At the LAK level, cubic Laves phase Al₂Y shows a ΔHf of -0.57 eV/atom. When it is measured, the formation enthalpy is -151 kJ/mol (298 K). At the r2SCAN0 level, Cr5B3 in I4/mcm shows a ΔHf of 0.32 eV/atom. In the lab, it shows a formation enthalpy of -248.9 kJ/mol (tetragonal, 298 K). According to rVV10, MnPS3 in C2/m has a ΔHf of -0.40 eV/atom. At the optB88-vdW level, monoclinic GeIn₂Li₂Se₆ in Cc shows a ΔHf of -0.70 eV/atom.